Calculated properties

At the HSE06 level, cubic Na3 Nb1 S4 (space group I-43m, no. 217) shows a theoretical band gap Eg of 2.66 eV. At the HSE06 level, monoclinic Ag4 Br1 Cu1 I4 (space group P21, no. 4) shows a theoretical band gap Eg of 2.39 eV. At the HSE06 level, orthorhombic Au1 Li3 S2 (space group Ibam, no. 72) shows a theoretical band gap Eg of 2.75 eV. At the HSE06 level, cubic H6 Ru1 Sr1 Zn1 (space group F-43m, no. 216) shows a theoretical band gap Eg of 3.62 eV.